| formula | case | theory | remark | result |
|---|---|---|---|---|
| Mo(PF2)2(PF3)3(ads) → Mo(PF2)(PF3)3(ads) + PF2(ads) on Mo(110) | - | harmonic transition-state theory on r2SCAN+rVV10//rev-vdW-DF2 | the same calculation in rev-vdW-DF2 missed its lab check on barriers; a bond is so stretched that an adsorbate may be little more than its pieces; the path may not begin at the reactant's pose | log10 of the forward rate constant in s⁻¹ (200 °C) 9.0; log10 of the forward rate constant in s⁻¹ (300 °C) 9.7; log10 of the forward rate constant in s⁻¹ (400 °C) 10.2 |
| reaction Rh(Cp)* + O* → Rh(cyclo[CCHCHCHCH])* + OH* on Rh(211) | - | harmonic transition-state theory on optB88-vdW//rev-vdW-DF2 | the same calculation in rev-vdW-DF2 missed its lab check on barriers | log10 of the forward rate constant in s⁻¹ (200 °C, per site at unit coverages) 0.7; log10 of the forward rate constant in s⁻¹ (300 °C, per site at unit coverages) 2.8; log10 of the forward rate constant in s⁻¹ (400 °C, per site at unit coverages) 4.3; log10 of the backward rate constant in s⁻¹ (300 °C, per site at unit coverages) 3.4 |
| elementary step cyclo[C(CH2CH3)CH2CH2CH2CH2CH]* → cyclo[C(CH2CH3)CH2CH2CH2CHCH]* + H* on the Ru(10-11) surface | - | harmonic transition-state theory on r2SCAN+rVV10//rev-vdW-DF2 | the same calculation in rev-vdW-DF2 missed its lab check on barriers | log10 of the forward rate constant in s⁻¹ (200 °C) 12.4; log10 of the forward rate constant in s⁻¹ (300 °C) 12.5; log10 of the forward rate constant in s⁻¹ (400 °C) 12.6; log10 of the backward rate constant in s⁻¹ (300 °C, per site at unit coverages) 4.6; log10 of the reaction probability per collision from the gas (300 °C) 0.0 |
| dissociation of Ta(N(CH3)2)(NH3)* into Ta(NH3)* and N(CH3)2* on N-terminated ε-TaN(10-11) | - | harmonic transition-state theory on rev-vdW-DF2 | this method missed its lab check on barriers | log10 of the forward rate constant in s⁻¹ (200 °C) 3.6; log10 of the forward rate constant in s⁻¹ (300 °C) 5.2; log10 of the forward rate constant in s⁻¹ (400 °C) 6.3; log10 of the backward rate constant in s⁻¹ (300 °C, per site at unit coverages) 5.9 |
| the reaction CCN* → CN* + C* on Al/Rh-terminated RhAl(110) | - | harmonic transition-state theory on rev-vdW-DF2 | this method missed its lab check on barriers; the surface itself rearranges; a lower path, on which other bonds change too, may exist | log10 of the forward rate constant in s⁻¹ (200 °C) -4.2; log10 of the forward rate constant in s⁻¹ (300 °C) -1.2; log10 of the forward rate constant in s⁻¹ (400 °C) 0.9; log10 of the backward rate constant in s⁻¹ (300 °C, per site at unit coverages) 1.4 |
| reaction HCl* + O* → OH* + Cl* on Co/Si-terminated CoSi2(110) | - | harmonic transition-state theory on RPBE//rev-vdW-DF2 | a lower minimum lies just before the saddle | log10 of the forward rate constant in s⁻¹ (200 °C, per site at unit coverages) 12.6; log10 of the forward rate constant in s⁻¹ (300 °C, per site at unit coverages) 12.4; log10 of the forward rate constant in s⁻¹ (400 °C, per site at unit coverages) 12.2 |
| surface reaction CHCC_ads → CH_ads + C2_ads at the Al-terminated (001) surface of θ-CuAl2 | - | harmonic transition-state theory on r2SCAN+rVV10//rev-vdW-DF2 | the same calculation in rev-vdW-DF2 missed its lab check on barriers; the surface itself rearranges | log10 of the forward rate constant in s⁻¹ (200 °C) 0.2; log10 of the forward rate constant in s⁻¹ (300 °C) 2.4; log10 of the forward rate constant in s⁻¹ (400 °C) 4.0 |
| surface reaction Co(CO)3(NO)(ads) + O(ads) → Co(CO)2(NO)(ads) + CO2(ads) on Co(0001) | - | harmonic transition-state theory on r2SCAN+rVV10//rev-vdW-DF2 | the same calculation in rev-vdW-DF2 missed its lab check on barriers; a ligand is bound by another atom than usual; its magnetic state may differ from rev-vdW-DF2's; only an estimate, as no saddle converged | log10 of the forward rate constant in s⁻¹ (200 °C, per site at unit coverages) -2.3; log10 of the forward rate constant in s⁻¹ (300 °C, per site at unit coverages) 0.6; log10 of the forward rate constant in s⁻¹ (400 °C, per site at unit coverages) 2.6 |
| SiH2SiH2* -> 2 SiH2* on Si-terminated tetragonal MoSi2(112) | - | harmonic transition-state theory on r2SCAN+rVV10//rev-vdW-DF2 | the same calculation in rev-vdW-DF2 missed its lab check on barriers | log10 of the forward rate constant in s⁻¹ (200 °C) 2.1; log10 of the forward rate constant in s⁻¹ (300 °C) 3.8; log10 of the forward rate constant in s⁻¹ (400 °C) 5.1; log10 of the backward rate constant in s⁻¹ (300 °C, per site at unit coverages) 1.5 |
| cleavage of a bond to H in BH2OCH(CH2N(CH3)2)(CH3)* forming BHOCH(CH2N(CH3)2)(CH3)* and H* on nickel (111) | - | harmonic transition-state theory on RPBE//rev-vdW-DF2 | - | log10 of the forward rate constant in s⁻¹ (200 °C) 13.0; log10 of the forward rate constant in s⁻¹ (300 °C) 13.1; log10 of the forward rate constant in s⁻¹ (400 °C) 13.1; log10 of the backward rate constant in s⁻¹ (300 °C, per site at unit coverages) 9.2; log10 of the reaction probability per collision from the gas (300 °C) -4.4 |
| reaction Mo((CH3)3CN)(N(CH3)2)* → Mo((CH3)3CN)* + N(CH3)2* on Mo/N-terminated β-Mo2N(001) | - | harmonic transition-state theory on r2SCAN+rVV10//rev-vdW-DF2 | the same calculation in rev-vdW-DF2 missed its lab check on barriers; the program warned about an electronic state | log10 of the forward rate constant in s⁻¹ (200 °C) -1.0; log10 of the forward rate constant in s⁻¹ (300 °C) 1.4; log10 of the forward rate constant in s⁻¹ (400 °C) 3.1; log10 of the backward rate constant in s⁻¹ (300 °C, per site at unit coverages) 11.9 |
| *RuH2(PF3) → *RuH2 + *PF3 on the Al-terminated (100) facet of RuAl | - | harmonic transition-state theory on optB88-vdW//rev-vdW-DF2 | the same calculation in rev-vdW-DF2 missed its lab check on barriers | log10 of the forward rate constant in s⁻¹ (200 °C) -3.4; log10 of the forward rate constant in s⁻¹ (300 °C) -0.4; log10 of the forward rate constant in s⁻¹ (400 °C) 1.7 |
| dissociation of star-shaped C4* into CCC* and C* on Ir(211) | star-C4: three bare carbon atoms around a fourth | harmonic transition-state theory on rev-vdW-DF2 | this method missed its lab check on barriers; the surface itself rearranges | log10 of the forward rate constant in s⁻¹ (200 °C) 6.1; log10 of the forward rate constant in s⁻¹ (300 °C) 7.5; log10 of the forward rate constant in s⁻¹ (400 °C) 8.4 |
| ligand detachment step Al(N(CH3)2)2Cl(ad) → Al(N(CH3)2)Cl(ad) + N(CH3)2(ad) on the Al-terminated gamma-TiAl(110) slab | - | harmonic transition-state theory on r2SCAN+rVV10//rev-vdW-DF2 | the same calculation in rev-vdW-DF2 missed its lab check on barriers; the slab's lower magnetic state isn't used | log10 of the forward rate constant in s⁻¹ (200 °C) 4.0; log10 of the forward rate constant in s⁻¹ (300 °C) 5.7; log10 of the forward rate constant in s⁻¹ (400 °C) 6.8; log10 of the backward rate constant in s⁻¹ (300 °C, per site at unit coverages) 6.2; log10 of the reaction probability per collision from the gas (300 °C) 0.0 |
| Ta–ring bond cleavage on Al-terminated Al3Ta(110) (Ta(cyclo[CCHCHCHCH])(CO)4* → Ta(CO)4* + cyclo[CCHCHCHCH]*) | - | harmonic transition-state theory on r2SCAN+rVV10//rev-vdW-DF2 | the same calculation in rev-vdW-DF2 missed its lab check on barriers | log10 of the forward rate constant in s⁻¹ (200 °C) 9.3; log10 of the forward rate constant in s⁻¹ (300 °C) 10.0; log10 of the forward rate constant in s⁻¹ (400 °C) 10.5; log10 of the backward rate constant in s⁻¹ (300 °C, per site at unit coverages) 10.3 |
| *NiI → *Ni + *I on the mixed Ni/Si-terminated NiSi(111) surface | - | harmonic transition-state theory on optB88-vdW//rev-vdW-DF2 | the same calculation in rev-vdW-DF2 missed its lab check on barriers | log10 of the forward rate constant in s⁻¹ (200 °C) 7.7; log10 of the forward rate constant in s⁻¹ (300 °C) 8.5; log10 of the forward rate constant in s⁻¹ (400 °C) 9.0; log10 of the backward rate constant in s⁻¹ (300 °C, per site at unit coverages) 9.3 |
| N2H4 + Br → NH2NH + HBr reaction with all species adsorbed on N/Ti-terminated TiN(100) | - | harmonic transition-state theory on rev-vdW-DF2 | this method missed its lab check on barriers; freeing the products takes more than this barrier; a lower minimum lies just before the saddle; only an estimate, as no saddle converged; a reactant or product has no intact minimum | log10 of the forward rate constant in s⁻¹ (200 °C, per site at unit coverages) -0.4; log10 of the forward rate constant in s⁻¹ (300 °C, per site at unit coverages) 2.2; log10 of the forward rate constant in s⁻¹ (400 °C, per site at unit coverages) 4.0 |
| the reaction SiClN(CH3)2* → N(CH3)2* + SiCl* on Si-terminated ZrSi2(021) (axes c < a < b) | - | harmonic transition-state theory on RPBE//rev-vdW-DF2 | - | log10 of the forward rate constant in s⁻¹ (200 °C) 9.4; log10 of the forward rate constant in s⁻¹ (300 °C) 10.1; log10 of the forward rate constant in s⁻¹ (400 °C) 10.6; log10 of the backward rate constant in s⁻¹ (300 °C, per site at unit coverages) 2.7 |
| SiHF(a) → SiF(a) + H(a) on Ti5Si3(0001)-Si/Ti | - | harmonic transition-state theory on r2SCAN+rVV10//rev-vdW-DF2 | the same calculation in rev-vdW-DF2 missed its lab check on barriers; run without spin, with rev-vdW-DF2's change with spin added; the program warned about an electronic state; the barrier may be too low, as DFT didn't follow the whole path | log10 of the forward rate constant in s⁻¹ (200 °C) 4.6; log10 of the forward rate constant in s⁻¹ (300 °C) 6.0; log10 of the forward rate constant in s⁻¹ (400 °C) 7.1; log10 of the backward rate constant in s⁻¹ (300 °C, per site at unit coverages) -0.3 |
| the reaction TiF4* + H* → TiF3* + HF* on Si-terminated C54-TiSi2(111) | - | harmonic transition-state theory on optB88-vdW//rev-vdW-DF2 | the same calculation in rev-vdW-DF2 missed its lab check on barriers; the saddle is only one stage's, and another may be higher; DFT didn't follow the whole path | log10 of the forward rate constant in s⁻¹ (200 °C, per site at unit coverages) -3.1; log10 of the forward rate constant in s⁻¹ (300 °C, per site at unit coverages) -0.4; log10 of the forward rate constant in s⁻¹ (400 °C, per site at unit coverages) 1.5; log10 of the backward rate constant in s⁻¹ (300 °C, per site at unit coverages) 8.1 |
| elementary step NbBr2* + * → NbBr* + Br* on NbSi2(10-12) with Si termination | - | harmonic transition-state theory on RPBE//rev-vdW-DF2 | the surface itself rearranges | log10 of the forward rate constant in s⁻¹ (200 °C) 13.0; log10 of the forward rate constant in s⁻¹ (300 °C) 13.1; log10 of the forward rate constant in s⁻¹ (400 °C) 13.1 |
| Al(N(CH3)2)_ads + H_ads → Al_ads + HN(CH3)2_ads on a CoAl(110) slab with a mixed Al/Co top layer | - | harmonic transition-state theory on optB88-vdW//rev-vdW-DF2 | the same calculation in rev-vdW-DF2 missed its lab check on barriers; the saddle is only one stage's, and another may be higher; DFT didn't follow the whole path | log10 of the forward rate constant in s⁻¹ (200 °C, per site at unit coverages) -5.2; log10 of the forward rate constant in s⁻¹ (300 °C, per site at unit coverages) -2.1; log10 of the forward rate constant in s⁻¹ (400 °C, per site at unit coverages) 0.1; log10 of the backward rate constant in s⁻¹ (300 °C, per site at unit coverages) 9.5 |
| the reaction SiCl3CH3* → SiCl2CH3* + Cl* on Cu(111) | - | harmonic transition-state theory on optB88-vdW//rev-vdW-DF2 | the same calculation in rev-vdW-DF2 missed its lab check on barriers | log10 of the forward rate constant in s⁻¹ (200 °C) 3.2; log10 of the forward rate constant in s⁻¹ (300 °C) 4.9; log10 of the forward rate constant in s⁻¹ (400 °C) 6.0; log10 of the backward rate constant in s⁻¹ (300 °C, per site at unit coverages) 1.0; log10 of the reaction probability per collision from the gas (300 °C) -6.9 |
| reaction W((CH3)3CN)2(N(CH3)2)* → W((CH3)3CN)2* + N(CH3)2* on W(110) | - | harmonic transition-state theory on optB88-vdW//rev-vdW-DF2 | the same calculation in rev-vdW-DF2 missed its lab check on barriers | log10 of the forward rate constant in s⁻¹ (200 °C) 2.4; log10 of the forward rate constant in s⁻¹ (300 °C) 4.1; log10 of the forward rate constant in s⁻¹ (400 °C) 5.4; log10 of the backward rate constant in s⁻¹ (300 °C, per site at unit coverages) -0.9 |